Hg5S3Se2 (C2), (100) surface, 14.2 Å film by r2SCAN -> valence band maximum below the vacuum level 5.91 eV
MgS3Zn2(100) slab (I-4m2, tetragonal), 7.7 Å thin film by AM05 -> valence band maximum below the vacuum level 6.19 eV
Mo2S2SeTe (Pm), sheet, 1 layer by LDA (remark: doubtful) -> valence band maximum below the vacuum level 5.38 eV
GeTe2, (001) film, about 12 Å thick, with Se for the outermost Te by LDA -> valence band maximum below the vacuum level 5.33 eV
AlSe, atomically thin sheet by r2SCAN -> valence band maximum below the vacuum level 5.51 eV
Al2SiS (I-42d), (110) surface, 7.8 Å film by SCAN+rVV10 -> valence band maximum below the vacuum level 5.26 eV
AuBr4Tl (C2/m, monoclinic), atomically thin sheet, 4L by HSE06 -> valence band maximum below the vacuum level 7.27 eV
Al2SSe2(100) slab (Imm2, orthorhombic), 11.4 Å thin film by SCAN -> valence band maximum below the vacuum level 6.61 eV